Computed values

Within WC, cubic Rh₃Nb in Pm3̄m is found to have an electronic density of states near the Fermi level (within about 0.4 eV) of 0.627 states/eV per atom.

Within r2SCAN+rVV10, a W dopant on a Cr site in tetragonal CrHf₂Si₂ in P4/mbm (1 in 6) is found to have an electronic density of states near the Fermi level (within about 0.4 eV) of 0.426 states/eV per atom.

Within r²SCAN, a neutral Fe vacancy in Hf5Fe2Au in I4/mcm (32-atom cell) is found to have an electronic density of states near the Fermi level (within about 0.4 eV) of 0.837 states/eV per atom.

Within WC, a neutral Au antisite on the Al site (5-fold site) in tetragonal Al₆AuBa in P4/mmm (32-atom cell) is found to have an electronic density of states near the Fermi level (within about 0.4 eV) of 0.273 states/eV per atom.

Within r²SCAN, a neutral Sc vacancy (site 1 of 2) in Sc3SiSe2 in C2/c (36-atom cell) is found to have an electronic density of states near the Fermi level (within about 0.4 eV) of 0.238 states/eV per atom.

A neutral vacancy on the Rh sublattice in tetragonal Ga₃NiRh₂ in P4/mmm (24-atom cell) was studied in GGA-PBEsol, where its electronic density of states near the Fermi level (within about 0.4 eV) equals 0.452 states/eV per atom.

Within HSE, a B dopant on a C site in monoclinic Hf₄SiC₂ in P2₁/m (1 in 8) is found to have an electronic density of states near the Fermi level (within about 0.4 eV) of 0.316 states/eV per atom.

Within HSE, a neutral S vacancy (next to 1 Ta and 2 W) in a sheet of TaW2SnS8 (36-atom cell) is found to have an electronic density of states near the Fermi level (within about 0.4 eV) of 0.255 states/eV per atom.

Within r2SCAN+rVV10, orthorhombic GeCSi₆ in Cmm2 is found to have an electronic density of states near the Fermi level (within about 0.4 eV) of 0.058 states/eV per atom.

tetragonal InAlMg₆Sr in P4mm was studied in AM05, where its electronic density of states near the Fermi level (within about 0.4 eV) equals 0.422 states/eV per atom.

Within r2SCAN+rVV10, hexagonal Al₃CoMg₂ in P6₃/mmc is found to have an electronic density of states near the Fermi level (within about 0.4 eV) of 0.484 states/eV per atom.

Within rev-vdW-DF2, hexagonal PdVS₂ in P6̄m2 is found to have an electronic density of states near the Fermi level (within about 0.4 eV) of 0.629 states/eV per atom.

A neutral vacancy on the Ge sublattice (10-fold site) in hexagonal Ni₆LaGe₄ in P6̄m2 (33-atom cell) was studied in r2SCAN+SOC, where its electronic density of states near the Fermi level (within about 0.4 eV) equals 0.597 states/eV per atom.

Within r²SCAN, Sc3Ru2Ir in P-3m1 is found to have an electronic density of states near the Fermi level (within about 0.4 eV) of 0.578 states/eV per atom.

TaVSi in Pnma was studied in HISS, where its electronic density of states near the Fermi level (within about 0.4 eV) equals 0.252 states/eV per atom.

Within r²SCAN, a neutral Ni vacancy in NiCuAl4 in P-3m1 (24-atom cell) is found to have an electronic density of states near the Fermi level (within about 0.4 eV) of 0.364 states/eV per atom.

Within DFT-LDA, tetragonal Ni₃Ca₂P₄ in P4̄m2 is found to have an electronic density of states near the Fermi level (within about 0.4 eV) of 0.493 states/eV per atom.

Sb substituting for Sn (site 2 of 2) in AgCu5Sn2 in Pmm2 (12.5% Sb) was studied in r²SCAN, where its electronic density of states near the Fermi level (within about 0.4 eV) equals 0.236 states/eV per atom.

In substituting for Pd (next to 8 Pd and 3 Te) in Pd8GaTe2 in P-1 (1 in 24) was studied in r²SCAN, where its electronic density of states near the Fermi level (within about 0.4 eV) equals 0.409 states/eV per atom.

Within r²SCAN, an Y dopant on a Sn site in delta-SnAu (12.5% Y) is found to have an electronic density of states near the Fermi level (within about 0.4 eV) of 0.366 states/eV per atom.

A neutral vanadium self-interstitial in orthorhombic VTiW₂O₈ in Pmm2 (24-atom cell) was studied in r²SCAN (remark: doubtful), where its electronic density of states near the Fermi level (within about 0.4 eV) equals 0.406 states/eV per atom, its spin polarization around the Fermi energy equals 18.59 % and its total magnetization of the cell equals 8.152 Bohr magnetons.

Within r²SCAN, a neutral Al interstitial in AgAl5 in P3m1 (48-atom cell) is found to have an electronic density of states near the Fermi level (within about 0.4 eV) of 0.355 states/eV per atom.

Zn substituting for Zr in rock-salt ZrC in Fm-3m (1 in 16) was studied in HSE, where its electronic density of states near the Fermi level (within about 0.4 eV) equals 0.200 states/eV per atom.

Within HSE12s, a neutral vacancy on the Br sublattice in hexagonal RuBr₃ in P6₃/mcm (24-atom cell) is found to have an electronic density of states near the Fermi level (within about 0.4 eV) of 0.169 states/eV per atom.

Within GGA-PBEsol, a Cu dopant on a Mg site (14-fold site) in tetragonal ZnAgAu₄Mg₂ in P4/mmm (1 in 8) is found to have an electronic density of states near the Fermi level (within about 0.4 eV) of 0.283 states/eV per atom.

Within DFT-LDA, a Bi dopant on a Sb site in tetragonal Cu₃SbSe₄ in I4̄2m (1 in 4) is found to have an electronic density of states near the Fermi level (within about 0.4 eV) of 0.426 states/eV per atom.

A Bi dopant on a Fe site in tetrataenite (FeNi) (1 in 16) was studied in r²SCAN, where its electronic density of states near the Fermi level (within about 0.4 eV) equals 0.614 states/eV per atom, its spin polarization around the Fermi energy equals -53.83 %, its total magnetization of the cell equals 53.87 Bohr magnetons and its largest local magnetic moment (spin contribution) equals 3.089 Bohr magnetons.

hexagonal GaV₂C in P6₃/mmc was studied in optB88-vdW, where its electronic density of states near the Fermi level (within about 0.4 eV) equals 0.593 states/eV per atom.

W substituting for V in VCoSi in P63mc (1 in 12) was studied in r²SCAN, where its electronic density of states near the Fermi level (within about 0.4 eV) equals 0.492 states/eV per atom.

cubic CuNb₃ in Pm3̄n was studied in r2SCAN+SOC, where its electronic density of states near the Fermi level (within about 0.4 eV) equals 1.118 states/eV per atom.

Cd substituting for Al (site 1 of 3) in Ru7CuAl6 in P4/mmm (8.33% Cd) was studied in r²SCAN, where its electronic density of states near the Fermi level (within about 0.4 eV) equals 0.891 states/eV per atom.

Within optB88-vdW, a Te dopant on a Bi site in monoclinic Bi₂AgIrO₈ in P2/m (1 in 4) is found to have an electronic density of states near the Fermi level (within about 0.4 eV) of 0.427 states/eV per atom.